Calculated properties

When ordered CdTe₀.₂₅Se₀.₇₅ (#25) is calculated with r2SCAN+rVV10, the calculated bandgap is 0.84 eV.

When Zr₃CO₄ (#62) is calculated with r2SCAN+rVV10, the atomic volume is 11.1 Å³ per atom.

When FeCo₄SiB₂ (#140) is calculated with r2SCAN, the E_form is -0.23 eV/atom.

When a (111)-oriented surface of Co₇Ni (#225) is calculated with r2SCAN, the surface energy per unit area is 2.30 J m⁻².

When Sn₃SbAs (#166) is calculated with r2SCAN+rVV10, the E_form is 0.01 eV/atom.

We ran r2SCAN+U on CuNiCoFeO₄ (#61) and found that its E_form is -1.24 eV/atom.

When Ru₂Si₃ (#14) is calculated with r2SCAN, the E_form is -0.61 eV/atom.

When AuZn (#198) is calculated with r2SCAN, the G is 24 GPa and the elastic modulus is 67 GPa.

We ran r2SCAN+U+rVV10 on MnRuO3(SO4) (P-1) and found that its energy above the lowest-energy combination of other phases is 61 meV/atom and its density of states at the Fermi energy is 0.12 per eV per atom.

We ran r2SCAN+U on CdMn3Ti2O8 (Imm2) and found that its E(lowest collinear) − E(spin spiral) is 1.4 meV per magnetic atom, its spin-spiral twist rate q is 402 ° per nm, its modulation period of the spiral spin structure is 9 angstrom and its deviation from collinearity of the nearest mutually rotated spins in the spin spiral is 90 deg.

We ran r2SCAN on Co3Ni (I4/mmm) and found that its E_form is -0.01 eV/atom.

When Hf₂Mo (#12) is calculated with r2SCAN, the atomic volume is 19.6 Å³ per atom.